Calculated properties

| formula | symmetry | system | theory | remark | result |
|---|---|---|---|---|---|
| platinum | Fm-3m | free-standing (111) slab, 0.68 nm thick,, thickness: 3 atomic layers, adsorbate: O (ordered, top side only), coverage: 7.5 atoms/nm² | RPBE on rescaled PBEsol geometries | - | N(EF) per atom of the conductor 1.39 states/(eV atom) |
| Cu2Al3 | P-3m1 | free-standing (0001) slab, 1 nm thick,, 10-atomic-layer slab, Al-terminated on both sides, unrelaxed spacing of 0.95 Å to the subsurface Cu layer | r2SCAN | - | density of states at the Fermi level 0.447 states/(eV atom) |
| tungsten | Im-3m | Nb randomly substituted for W, concentration of 6.0 per 100 host sites | LDA on PBEsol geometries | - | density of states at the Fermi level 0.41 states/(eV atom) |
| copper dialuminide | I4/mcm | Sb randomly substituted for Al, c = 2.9/100 per lattice site, or 4% relative to Al sites only | PBEsol | - | density of states at the Fermi level 0.32 states/(eV atom) |
| Al3Ir | P6_3/mmc | freestanding NW (wire axis ∥ [2-1-10], D = 0.85 nm), modeled as a periodic Al12Ir4 cell of 16 atoms | RPBE on rescaled r²SCAN geometries | partly reconstructed from the ideal cut | density of states at the Fermi level 0.402 states/(eV atom) |
| nickel monoaluminide | Pm-3m | Cl randomly substituted for Ni, c = 11.8/100 per lattice site, or 24% relative to Ni sites only | PBEsol | the lattice partly rebuilt itself on relaxing; a cell changed shape, which a film might not allow | density of states at the Fermi level 0.33 states/(eV atom) |
| OsAl | Pm-3m | free-standing (100) slab, 3.15 nm thick,, 21 atomic planes, top and bottom surfaces terminated by aluminum | RPBE on rescaled r²SCAN geometries | - | density of states at the Fermi level 0.628 states/(eV atom) |
| CoSi2 | Fm-3m | randomly placed Sb atoms on Si sites, 2.9 per 100 lattice sites, or 4% of the Si sites | PBEsol | - | density of states at the Fermi level 0.31 states/(eV atom) |
| molybdenum disilicide | I4/mmm | freestanding NW (wire axis ∥ [100], D = 2.04 nm), modeled as a periodic Mo26Si52 cell of 78 atoms | r2SCAN | magnetic here, unlike the bulk, perhaps spuriously; functionals differ widely on its moments; its moments gain little, and may vanish with more k-points | density of states at the Fermi level 0.263 states/(eV atom) |
| metallic rhodium | Fm-3m | Pd randomly substituted for Rh, concentration of 5.8 per 100 host sites | r²SCAN on PBEsol geometries | - | density of states at the Fermi level 1.2 states/(eV atom) |